DFT results

Sc$_4$HfRu (space group P4/mmm), Sc-site W (13-fold site), 1 out of 16
functional: r²SCAN
energy of substitution: 1.96 eV

L21 MnCo$_2$Ge, Mn-site As, 1 out of 8
functional: DFT-LDA
DOS within ~0.4 eV of E$_F$: 0.561 states/eV per atom
spin polarization ratio near the Fermi energy: 8.29 %
cell spin magnetic moment: 37.96 μB
maximum local spin moment: 2.968 μB